Computed values

1. Sc₂TaNbRu₂Fe₂ in P4mm, no. 99, 1/1 SL: GGA-PBEsol electronic density of states near the Fermi level (within about 0.4 eV) 0.468 states/eV per atom, spin polarisation of the electronic states near the Fermi level 11.16 %, maximum atom-resolved spin moment 0.219 Bohr magnetons
2. Li₂TaNbN₂Cl₂ in P6̄m2, no. 187, 1/1 SL: AM05 (remark: doubtful) electronic density of states near the Fermi level (within about 0.4 eV) 0.430 states/eV per atom